| Formula | Symmetry | Case | Theory | γ$_{surf}$ [J/m2] |
|---|---|---|---|---|
| La$_3$YSi$_4$O$_{13}$ | P$\bar{1}$ | (001) face | r2SCAN | 0.90 |
| HfMo7 | C2/m | (011) surface | r2SCAN | 2.83 |
| ScMgCu$_4$ | F$\bar{4}$3m | (211) face | r2SCAN | 1.63 |
| Fe3Pt5Si | P4/mmm | (001) surface | r2SCAN | 1.63 |
| VW | Cmmm | (130) face | r2SCAN | 3.46 |
| AgZn$_3$GaS$_5$ | P1 | (01$\bar{1}$) face | r2SCAN | 0.45 |
| Hf2CO2 | P-3m1 | (0001) surface | r2SCAN+rVV10 | 0.76 |
| CsTaWO5F2 | P1 | (001) surface | r2SCAN+rVV10 | 0.23 |
| BaSn$_2$Bi | P4/mmm | (111) face | r2SCAN+rVV10 | 0.30 |
| La$_4$O$_5$Te | I$\bar{4}$ | (130) face | r2SCAN | 0.75 |
| LuHf$_2$Pt$_3$Sn$_2$Bi | Cmc2$_1$ | (001) face | r2SCAN | 1.14 |
| W$_5$Si$_6$ | I4/mmm | (112) face | r2SCAN | 2.54 |